DFT results

amorphous InGaZnO4 (cooled at 270 K/ps), Zn atom (bonded to 4 O at 1.90 to 2.12 Å), defect-free, quenched sample 6 by DFT-r2SCAN (remark: such values missed their lab check; a learned potential made the glass; the sign means little, as η is near 1) => C_Q (e²qQ/h) of ⁶⁷Zn 24.6 MHz, quadrupolar asymmetry 0.94